## CaRhIr in Imma
DFT (r2SCAN) results
DOS at the Fermi level (SOC included): 0.93 per eV per atom
cohesive energy per atom with spin-orbit coupling (SOC): 5.08 eV atom⁻¹

## SrAuSn3 in Cmmm
DFT (r2SCAN) results
DOS at the Fermi level (SOC included): 0.31 per eV per atom